Calculated properties

r²SCANh run on zinc titanium molybdenum nitride Zn4TiMo6N12 (P312, trigonal) finished: static dielectric constant = 31.4
r²SCAN+U run on NaCuO2 (Pmmn), temperature: 300 finished: 4-phonon to total scattering rate ratio τ_4ph⁻¹/τ_tot⁻¹ for heat-carrying modes (phonon BTE, r2SCAN+U, 300 K) = 22.7 %, Λ50 (r2SCAN+U phonon BTE, 300 K) = 8.1 nm
r²SCAN+U run on magnesium nickel oxide Mg2Ni3O6 (C2, monoclinic), temperature: 300 (remark: without scattering by spins) finished: lattice thermal conductivity along the most conductive direction at room temperature (BTE, r2SCAN+U) = 4.68 W/m·K, average lattice thermal conductivity of the isotopically pure crystal at room temperature (BTE, r2SCAN+U) = 4.24 W/m·K, κL along a at room temperature (BTE, r2SCAN+U) = 4.57 W/m·K, r2SCAN+U phonon thermal conductivity in the b direction at room temperature from the Boltzmann transport equation = 4.68 W/m·K, phonon thermal conductivity in the c direction at room temperature from the BTE with r2SCAN+U force constants = 3.41 W/m·K
HSE06 run on ordered Ga0.2Al0.8As (P3m1, trigonal) finished: calculated minimum direct band gap = 2.17 eV, calculated E_gap with SO coupling = 2.03 eV